Simulation summary

| Crystal | Space group | System | Functional | Remark | Minimum optical phonon frequency ω_min at the Γ point (imaginary modes negative) [1/cm] |
|---|---|---|---|---|---|
| Mn2PtIn3 | P4/mmm | - | MACE-MPA-0 (machine-learned potential) | - | 47.90 |
| lead scandium tantalate (Pb2ScTaO6) | No. 123 | - | PBEsol | - | -132.5 |
| TiOsFeAl | No. 216 | - | PET-OMat-S (machine-learned potential) | - | 179.9 |
| C4H12Br4CuN2 | No. 15 | at 9 GPa | SevenNet-0+D3(BJ) (machine-learned potential) | doubtful: it relaxed to a cell whose proportions differ from the given one's by over 8% | 36.50 |
| Ag3CuSe2 | No. 155 | - | SevenNet-l3i5 (machine-learned potential) | - | 41.80 |
| ordered PbS0.4Se0.2Te0.4 | No. 107 | - | PET-MAD-S 1.6 (machine-learned potential) | - | -79.14 |
| Zr2SnSe6 | P-31m | - | optB88-vdW | - | 28.02 |
| carbon dioxide (CO2) | No. 167 | - | HSE06+D3 | - | 23.34 |
| Mg2Sc2MnS6 | No. 12 | - | MACE-MPA-0 (machine-learned potential) | - | 59.79 |
| ordered Cs0.5K0.5SnAs | No. 156 | - | PET-OMat-S+D3(BJ) (machine-learned potential) | - | 36.37 |
| LiLuNiSn | No. 216 | - | PET-OMat-S (machine-learned potential) | - | 143.4 |
| NbW4PtAl2 | No. 6 | - | PET-OMAD-S (machine-learned potential) | - | 72.60 |
| CdHfSiO5 | No. 15 | - | MACE-MPA-0 (machine-learned potential) | - | -47.39 |
| CClN | No. 107 | at 4 GPa | r²SCAN+D3(BJ) | - | 196.9 |
| Ga2AlAs3 | No. 119 | +2.4% biaxial strain in the (001) plane | PET-OMat-S (machine-learned potential) | - | 75.40 |
| C16H30Si2 | No. 2 | at 2 GPa | rVV10 | - | 71.39 |
| MgSiO3 | Pbca | +1.5% shear strain between [010] and [001] | r²SCAN | - | 83.64 |
| C5H9NO3S | No. 1 | at 4.5 GPa | PET-OMat-S+D3(BJ) (machine-learned potential) | - | 106.7 |
| KIrSe2 | No. 166 | - | PBEsol | - | 100.6 |
| SrCoMgGa2 | No. 123 | - | MACE-MPA-0 (machine-learned potential) | - | 46.00 |
| ordered LaAs0.125P0.375Sb0.5 | No. 139 | - | MACE-MPA-0 (machine-learned potential) | - | 55.34 |
| PdFe8Pt3 | No. 10 | - | PET-OMat-S (machine-learned potential) | - | 52.42 |
| InSnCrCl6 | No. 143 | - | rVV10 | - | 29.00 |
| ZrTe3Se | No. 40 | - | HSE06 | - | 55.23 |